First-principles data

We ran r2SCAN-L on substitutional hydrogen on the oxygen site (site 4 of 4) in Ba2 O7 Si2 Zn1 [No. 15] (1-in-14 replacement) (remark: doubtful: it includes the strain energy of another functional's geometry) and found that its substitution energy is 5.89 eV. When Hf substituting for Zr (8-fold site) in Zr4MnRh3 [P4/mmm] (1 in 16) is calculated with DFT-r2SCAN, the substitution energy is -0.18 eV. We ran DFT-PBEsol on substitutional lanthanum on the yttrium site in double perovskite Ba2YSbO6 (1-in-4 replacement) and found that its substitution energy is 1.19 eV. When substitutional indium on the iridium site in L12 TiIr3 (1-in-24 replacement) is calculated with DFT-PBEsol, the substitution energy is 0.88 eV. We ran DFT-r2SCAN on Mg substituting for Mn (6-fold site) in Cr3Mn3Te8 [R-3m] (1 in 6) and found that its substitution energy is -0.63 eV. We ran vdW-DF on substitutional silicon on the arsenic site in As1 In1 S1 [No. 11] (1-in-8 replacement) (remark: doubtful: it includes the strain energy of another functional's geometry) and found that its substitution energy is 0.51 eV. We ran DFT-PBEsol on Ga substituting for Pt (site 1 of 2) in Pt2Al [Pnma] (1 in 16) and found that its substitution energy is 0.24 eV. When substitutional tantalum on the tin site in a sheet of S4 Sn1 Te1 (1-in-12 replacement) is calculated with DFT-r2SCAN (remark: doubtful), the substitution energy is -2.11 eV. We ran SevenNet-l3i5 (machine-learned potential) on substitutional gallium on the platinum site in intermetallic Mg4Pt2PdAu [No. 166] (1-in-8 replacement) and found that its substitution energy is 1.24 eV. We ran DFT-PBEsol on Pt substituting for Pd (site 2 of 5) in Pd12AuSn3 [P4/mmm] (1 in 24) and found that its substitution energy is 0.14 eV. We ran SevenNet-l3i5 (machine-learned potential) on Ir substituting for Si in TaSi2 [P3112] (1 in 18) and found that its substitution energy is 0.51 eV. When Sc substituting for Hf in HfPdSn [P63mc] (1 in 12) is calculated with r2SCAN+SOC (remark: doubtful: it includes the strain energy of another functional's geometry), the substitution energy is -0.82 eV.